zinc blende SiGe in #216, +1.5% [110] uniaxial strain / Tersoff (force field) / elastic strain energy: 2.168 meV per atom / σ (uniaxial, tension positive): 2.183 GPa
CrAu2O2 in #164, +0.5% (0001) biaxial strain / DFT-LDA (remark: doubtful) / near-Fermi-level density of states (DOS, window half-width ≈ 0.2 eV): 0.488 states/eV per atom
NiCoRh8 in #10 / DFT-LDA / net magnetic moment μ: 0.3 μ_B/atom
Al4CuRh in #156 / r2SCAN meta-GGA / calculated density: 5.179 g cm⁻³ / average nearest-neighbor distance ⟨d_NN⟩: 2.608 Å / unit cell dimension a: 2.796 Å / unit-cell parameter c: 13.00 Å / ⟨d⟩ from the Rh site to its 12 NNs: 2.684 Å
GaInScN3 in #156 / r2SCAN meta-GGA / V/N: 11 Å3/atom
Hf2Lu2O7 in #12 / HSE06 hybrid DFT / calculated electronic band gap: 5.8 eV
InGaAl3P5 in R3m / GFN1-xTB (tight binding) / elastic stiffness coefficient c44: 30.36 GPa / isotropic Poisson ratio (VRH): 0.290 / empirical-model Hv: 5.173 GPa / longitudinal wave velocity of the polycrystalline aggregate: 6.116 km/s / transverse sound velocity v_t of the polycrystalline aggregate: 3.328 km/s / Debye temperature from elastic wave velocities: 391.1 K
Zn4SSe3 in P3m1, -1.5% biaxial strain in the (0001) plane / r2SCAN meta-GGA / unit cell dimension a: 3.892 Å / unit-cell parameter c: 13.10 Å / calculated density: 5.126 g cm⁻³ / average nearest-neighbor distance ⟨d_NN⟩: 2.390 Å / shortest bond length from S to its first coordination sphere: 2.332 Å / longest S–X distance (X = first-shell neighbor): 2.364 Å
AlBPSb in #156, -1% (0001) biaxial strain / PBEsol+SOC / calculated direct band gap: 1.143 eV
In2RuFeSc2 in #38 / optB86b-vdW / E_form: -0.3 eV per atom
In3Ga2Al2P7 in I-4m2 / DFT (PBEsol) / electron effective mass: 0.31 m_0
FeMn2Ti3 in #123, -1.5% (001) biaxial strain / DFT (PBEsol) / unit cell dimension a: 2.889 Å / unit-cell parameter c: 8.896 Å / calculated density: 6.919 g cm⁻³ / average nearest-neighbor distance ⟨d_NN⟩: 2.522 Å / shortest bond length from Fe to its first coordination sphere: 2.522 Å / longest Fe–X distance (X = first-shell neighbor): 2.522 Å
CsAgS in P63/mmc / PBEsol+D3(BJ) (remark: without LO-TO splitting) / highest-frequency Γ mode without LO–TO splitting: 238 cm-1
Ni2BaP2 in #139, +1.2% (001) biaxial strain / HSE06 hybrid DFT / V/N: 19 Å3/atom
Ta2AlScO8 in #65 / WC / hole conductivity effective mass (directional harmonic mean): 1.931 m_0
Ag3CaSr2 in #123 / r2SCAN meta-GGA / e-ph resistivity at 300 K (I ∥ ab): 17.44 μΩ-cm / phonon resistivity ρ_ph parallel to c at T = 300 K: 21.10 μΩ-cm / total EPC strength λ: 0.441 / electronic mean free path ℓ at 300 K: 7.604 nm